ordered Mg0.375Zn0.625 [Cmmm, no. 65]
functional: r2SCAN meta-GGA
spectral reflectance R(λ) at 450 nm: 88 %
spectral reflectance R(λ) at 550 nm: 88 %
spectral reflectance R(λ) at 633 nm: 87 %
spectral reflectance R(λ) at 650 nm: 86 %

Y-Cu-Au compound Y3Cu2Au4 [C2/m, no. 12]
functional: r2SCAN meta-GGA
spectral reflectance R(λ) at 450 nm: 38 %
spectral reflectance R(λ) at 550 nm: 66 %
spectral reflectance R(λ) at 633 nm: 71 %
spectral reflectance R(λ) at 650 nm: 71 %

Cu-Au-Al compound Cu4Au3Al2 [P-1, no. 2]
functional: r2SCAN meta-GGA
spectral reflectance R(λ) at 450 nm: 53 %
spectral reflectance R(λ) at 550 nm: 58 %
spectral reflectance R(λ) at 633 nm: 70 %
spectral reflectance R(λ) at 650 nm: 73 %

Sc4Pd3Cu [P4/mmm]
functional: r2SCAN meta-GGA
spectral reflectance R(λ) at 450 nm: 23 %
spectral reflectance R(λ) at 550 nm: 38 %
spectral reflectance R(λ) at 633 nm: 58 %
spectral reflectance R(λ) at 650 nm: 62 %

Sc6CoGa2 [P-62m]
functional: r2SCAN meta-GGA
spectral reflectance R(λ) at 450 nm: 44 %
spectral reflectance R(λ) at 550 nm: 46 %
spectral reflectance R(λ) at 633 nm: 50 %
spectral reflectance R(λ) at 650 nm: 50 %

titanium cobalt ruthenium silicide (TiCoRuSi) [F-43m, no. 216]
functional: r2SCAN meta-GGA
spectral reflectance R(λ) at 450 nm: 54 %
spectral reflectance R(λ) at 550 nm: 46 %
spectral reflectance R(λ) at 633 nm: 43 %
spectral reflectance R(λ) at 650 nm: 44 %

V-Fe compound V4Fe [C2/m, no. 12]
functional: r2SCAN meta-GGA
spectral reflectance R(λ) at 450 nm: 55 %
spectral reflectance R(λ) at 550 nm: 58 %
spectral reflectance R(λ) at 633 nm: 61 %
spectral reflectance R(λ) at 650 nm: 61 %

platinum aluminum telluride (PtAlTe4) [C2/m, no. 12]
functional: r2SCAN+rVV10
spectral reflectance R(λ) at 450 nm: 44 %
spectral reflectance R(λ) at 550 nm: 55 %
spectral reflectance R(λ) at 633 nm: 55 %
spectral reflectance R(λ) at 650 nm: 54 %

strontium tin antimonide (SrSn2Sb) [P4/mmm, no. 123]
functional: r2SCAN+rVV10
spectral reflectance R(λ) at 450 nm: 77 %
spectral reflectance R(λ) at 550 nm: 78 %
spectral reflectance R(λ) at 633 nm: 80 %
spectral reflectance R(λ) at 650 nm: 80 %

Y-Sc-Ag compound Y2ScAg [Imm2, no. 44]
functional: r2SCAN meta-GGA
spectral reflectance R(λ) at 450 nm: 49 %
spectral reflectance R(λ) at 550 nm: 53 %
spectral reflectance R(λ) at 633 nm: 47 %
spectral reflectance R(λ) at 650 nm: 47 %

Ca-Ni-In compound Ca2Ni2In [Cmmm, no. 65]
functional: r2SCAN meta-GGA
spectral reflectance R(λ) at 450 nm: 56 %
spectral reflectance R(λ) at 550 nm: 56 %
spectral reflectance R(λ) at 633 nm: 59 %
spectral reflectance R(λ) at 650 nm: 59 %

Ba2ScGeO6 [Fm-3m, no. 225]
functional: r2SCAN meta-GGA
spectral reflectance R(λ) at 450 nm: 9 %
spectral reflectance R(λ) at 550 nm: 6 %
spectral reflectance R(λ) at 633 nm: 5 %
spectral reflectance R(λ) at 650 nm: 5 %